First-principles data

cubic Laves phase Ir₂Nd was studied in r²SCAN, where its interband ε2 (3 eV) equals 19 and its interband ε2 (5 eV) equals 7.5. Tl2BaPuCl8 (P2/m) was studied in r2SCAN+rVV10, where its net moment equals 0.33 μB per atom. InHfNbO6 (P-31c) was studied in r²SCAN, where its bulk over shear modulus equals 2.17, its longitudinal sound speed equals 6.29 km/s, its transverse sound speed equals 3.36 km/s, its mean sound speed equals 3.75 km/s, its Debye temperature equals 484 K and its minimum lattice thermal conductivity equals 1.4 W/(m K). rhombohedral Sn₆AgNi (R3̄) was studied in r²SCAN, where its field gradient Vzz (Ni) equals -1.01 ×10²¹ V/m², its field gradient's asymmetry (Ni) equals 0.00, its quadrupole coupling size (Ni) equals 3.94 MHz, its highest NQR line (Ni) equals 1.97 MHz, its field gradient Vzz (Ag) equals 2.41 ×10²¹ V/m² and its field gradient's asymmetry (Ag) equals 0.00. Within r²SCAN, orthorhombic Au₃Pd₂ (Cmcm) (remark: metallic, and in good metals electrons carry most of the heat) is found to have a bulk over shear modulus of 4.14, a longitudinal sound speed of 3.66 km/s, a transverse sound speed of 1.56 km/s, a mean sound speed of 1.77 km/s, a Debye temperature of 207 K and a minimum lattice thermal conductivity of 0.58 W/(m K). The 121Sb Mössbauer spectrum of monoclinic ZnCoSb₆ (C2/m) was studied in r2SCAN+rVV10, where its mean isomer shift against InSb equals -1.38 mm/s. tetragonal In₄Mg (I4/m) was studied in r²SCAN, where its states at the Fermi level per eV per atom of its element (In 5s) equals 0.14 and its states at the Fermi level per eV per atom of its element (In 5p) equals 0.32. tetragonal ZnAg₂Br₄ (I4̄2m) was studied in HSE06, where its calculated band gap equals 3.24 eV. monoclinic AlAg₂Mg₂ (C2/c) was studied in r²SCAN, where its elastic constant (C46) equals -0.6 GPa. Within r²SCAN, monoclinic Zn₁₁CuLa (C2/m) is found to have an elastic constant (C46) of 0.4 GPa. monoclinic Zn₃K₂F₈ (C2/m) was studied in HSE06, where its calculated least direct gap equals 6.90 eV and its calculated band gap with spin-orbit coupling equals 6.68 eV. Within r²SCAN, tetragonal PtYSi (I4₁md) is found to have a mean Bader basin volume (Y) of 15.1 Å³, a mean Bader basin volume (Pt) of 28.5 Å³ and a mean Bader basin volume (Si) of 16.5 Å³.